Formula; Space group; Method; Result
trigonal Ag2PdY3; P-3m1, No. 164; PET-OMAD-S (machine-learned potential); "Hill-averaged shear modulus GH 29.73 GPa; Young's modulus E in the Hill approximation 79.17 GPa; elastic stiffness coefficient c11 120.6 GPa; elastic stiffness coefficient c12 61.66 GPa; elastic stiffness coefficient c13 53.17 GPa; elastic stiffness coefficient c33 127.2 GPa"
orthorhombic Al3P2As; Pmm2, No. 25; PET-OMAD-S (machine-learned potential); "Hill-averaged shear modulus GH 39.97 GPa; Young's modulus E in the Hill approximation 102.4 GPa; ν (Hill average) 0.281; Vickers hardness predicted by an empirical model 6.036 GPa; longitudinal wave speed cL in a polycrystal 6.797 km/s; speed of sound (shear waves, polycrystal) 3.752 km/s"
orthorhombic In4NP2Bi; Pmm2, No. 25; DFT-PBEsol; "Hill-averaged shear modulus GH 17.51 GPa; Young's modulus E in the Hill approximation 48.11 GPa; ν (Hill average) 0.373; longitudinal wave speed cL in a polycrystal 3.756 km/s; speed of sound (shear waves, polycrystal) 1.688 km/s; Debye temperature from elastic wave velocities 193.5 K"
delafossite CuInO2; R-3m; DFT-PBEsol; "Hill-averaged shear modulus GH 36.67 GPa; Young's modulus E in the Hill approximation 100.8 GPa; highest Γ-point phonon frequency of the simulation cell 655.7 cm^-1; ν (Hill average) 0.375; longitudinal wave speed cL in a polycrystal 5.361 km/s; speed of sound (shear waves, polycrystal) 2.397 km/s"
tetragonal Ga4Mo3VHf4; I-42m, No. 121; PET-OMat-S (machine-learned potential); "Hill-averaged shear modulus GH 42.19 GPa; Young's modulus E in the Hill approximation 115.8 GPa; highest Γ-point phonon frequency of the simulation cell 259.3 cm^-1; energy of mixing ΔE_mix (reference states: HfVGa and HfMoGa, both in space group P4/nmm) -15.55 meV/atom; ν (Hill average) 0.373; longitudinal wave speed cL in a polycrystal 4.438 km/s"
monoclinic Bi2Sb2SeTe5; C2/m, No. 12; SevenNet-0+D3(BJ) (machine-learned potential); "Hill-averaged shear modulus GH 11.53 GPa; Young's modulus E in the Hill approximation 31.52 GPa; highest Γ-point phonon frequency of the simulation cell 161.8 cm^-1; energy of mixing ΔE_mix (reference states: Sb4SeTe5 and Bi4SeTe5, both in space group C2/m) 4.237 meV/atom; ν (Hill average) 0.367"
hexagonal BeRbAs; P-6m2, No. 187; PET-OMAD-S (machine-learned potential); "Hill-averaged shear modulus GH 31.51 GPa; Young's modulus E in the Hill approximation 74.98 GPa; elastic stiffness coefficient c11 107.2 GPa; elastic stiffness coefficient c12 17.60 GPa; elastic stiffness coefficient c13 13.85 GPa; elastic stiffness coefficient c33 66.94 GPa"
monoclinic AgKB2O4; Cm, No. 8; MACE-MPA-0 (machine-learned potential); "Hill-averaged shear modulus GH 12.69 GPa; Young's modulus E in the Hill approximation 34.24 GPa; highest Γ-point phonon frequency of the simulation cell 1120 cm^-1; ν (Hill average) 0.349; longitudinal wave speed cL in a polycrystal 4.291 km/s; speed of sound (shear waves, polycrystal) 2.065 km/s"
cubic ordered In0.75Ga0.25; Pm-3m, No. 221; PET-OMAD-S (machine-learned potential); "Hill-averaged shear modulus GH 6.49 GPa; Young's modulus E in the Hill approximation 18.61 GPa; elastic stiffness coefficient c11 49.34 GPa; elastic stiffness coefficient c12 44.82 GPa; elastic stiffness coefficient c44 12.70 GPa; ν (Hill average) 0.433"
monoclinic SnGe5SiC; Pm, No. 6; PET-OMAD-S (machine-learned potential); "Hill-averaged shear modulus GH 42.96 GPa; Young's modulus E in the Hill approximation 108.8 GPa; highest Γ-point phonon frequency of the simulation cell 611.6 cm^-1; ν (Hill average) 0.267; Vickers hardness predicted by an empirical model 6.487 GPa; longitudinal wave speed cL in a polycrystal 5.047 km/s"
orthorhombic BiHf2Zn2Sb; Imma, No. 74; PET-OMAD-S (machine-learned potential); "Hill-averaged shear modulus GH 38.52 GPa; Young's modulus E in the Hill approximation 99.42 GPa; highest Γ-point phonon frequency of the simulation cell 177.2 cm^-1; energy of mixing ΔE_mix (reference states: ZnHfBi and ZnHfSb, both in space group P4/nmm) 4.197 meV/atom; ν (Hill average) 0.290; longitudinal wave speed cL in a polycrystal 3.491 km/s"
trigonal Cd3SSeTe; P3m1, No. 156; PET-OMat-S (machine-learned potential); "Hill-averaged shear modulus GH 13.86 GPa; Young's modulus E in the Hill approximation 37.50 GPa; elastic stiffness coefficient c11 65.12 GPa; elastic stiffness coefficient c12 31.64 GPa; elastic stiffness coefficient c13 29.30 GPa; elastic stiffness coefficient c33 70.73 GPa"
tetragonal In3AlZn2Ta6; I4mm, No. 107; PET-OMAD-S (machine-learned potential); "Hill-averaged shear modulus GH 49.67 GPa; Young's modulus E in the Hill approximation 135.1 GPa; elastic stiffness coefficient c11 185.1 GPa; elastic stiffness coefficient c12 170.3 GPa; elastic stiffness coefficient c13 130.1 GPa; elastic stiffness coefficient c33 209.8 GPa"
trigonal V4CP2N; P-3m1, No. 164; PET-OMat-S (machine-learned potential); "Hill-averaged shear modulus GH 121.9 GPa; Young's modulus E in the Hill approximation 306.2 GPa; elastic stiffness coefficient c11 320.8 GPa; elastic stiffness coefficient c12 113.1 GPa; elastic stiffness coefficient c13 162.1 GPa; elastic stiffness coefficient c33 393.8 GPa"
hexagonal AlTi4C2Se; P-6m2, No. 187; SevenNet-l3i5 (machine-learned potential); "Hill-averaged shear modulus GH 73.89 GPa; Young's modulus E in the Hill approximation 187.6 GPa; elastic stiffness coefficient c11 236.7 GPa; elastic stiffness coefficient c12 87.11 GPa; elastic stiffness coefficient c13 84.72 GPa; elastic stiffness coefficient c33 234.4 GPa"
NbTi3Ge2; I4mm; PET-OMAD-S (machine-learned potential); "Hill-averaged shear modulus GH 54.27 GPa; Young's modulus E in the Hill approximation 143.9 GPa; elastic stiffness coefficient c11 170.9 GPa; elastic stiffness coefficient c12 138.8 GPa; elastic stiffness coefficient c13 87.14 GPa; elastic stiffness coefficient c33 274.4 GPa"